DFT results

According to DFT (r2SCAN), ScGa6Al in P4/mmm has a magnitude of the Al quadrupole coupling constant of 4.49 MHz and a highest Al NQR frequency of 1.35 MHz. According to r2SCAN+rVV10, NbHSeS in R3m has a magnitude of the H quadrupole coupling constant of 0.056 MHz, a highest H NQR frequency of 0.042 MHz, a Se-site Vzz of -3.43 ×10²¹ V/m², a Se quadrupolar asymmetry parameter ηQ of 0.00, a S-site Vzz of -2.26 ×10²¹ V/m² and a S quadrupolar asymmetry parameter ηQ of 0.00.